First-principles data

Crystal & Symmetry & Method & Result \\
\hline
Mg3Pd2Ga & Fd-3m & r2SCAN & spectral position of the reflectivity minimum 740 nm; dip reflectance 58 % \\
Cd$_{2}$PCl$_{2}$ & P2$_{1}$/c & r²SCAN+SOC & spin-orbit-induced spin splitting in the valence band 0.00 meV; coefficient α of the SOC-induced valence-band spin splitting 0.00 eV Å; spin-orbit-induced spin splitting in the conduction band 0.00 meV; conduction-band spin-splitting coefficient α 0.00 eV Å \\